DFT results

ordered Mo<sub>0.5</sub>W<sub>0.5</sub>Se<sub>3</sub> in C2/m, monoclinic by r²SCAN -> atomic volume 22 Å³ per atom
Ta4CoCuAl4 in Amm2 by r²SCAN -> total magnetic moment per atom 0.2 μ_B/atom
LuGaO3 in Imma by HSE06 -> calculated E<sub>g</sub>^dir 5.341 eV
TaSi in P-6m2 by vdW-DF -> density of states within about 0.2 eV of the Fermi energy 0.441 states/eV per atom, Fermi-surface average of v<sub>F</sub> 6.105 10⁵ m/s
Pb2STe in R-3m by r²SCAN -> atomic volume 31 Å³ per atom
Ba<sub>2</sub>CoZnO<sub>2</sub>Se<sub>2</sub> in P3m1, trigonal, lattice fixed to that of Sr<sub>2</sub>CoZnO<sub>2</sub>Se<sub>2</sub> by optB88-vdW+U -> maximum local spin moment 2.514 Bohr magnetons
germanium disulfide in Pa-3, cubic by HSE06+D3(BJ) -> calculated bandgap energy 0.0 eV; vs measured: GeS2 (amorphous): optical gap = 3.07 eV
TaTiMo<sub>2</sub> in Cmmm, orthorhombic, lattice fixed to that of TaWMo<sub>2</sub> by r²SCAN -> ρ(300 K) 21 micro-ohm cm
Ta<sub>3</sub>CuZn<sub>2</sub> in P4/mmm, tetragonal by WC -> calculated bandgap energy 0.0 eV
Ti4AuC2Sb in P-6m2 by vdW-DF-cx -> atomic volume 14 Å³ per atom
Tl<sub>4</sub>As<sub>3</sub>Bi in P-43m, cubic by HSE06 -> B<sub>0</sub> 42 GPa
LiGa3As2Te2 in P-4m2 by PBEsol -> minimum optical phonon frequency ω<sub>min</sub> at the Γ point (imaginary modes negative) 37.97 cm⁻¹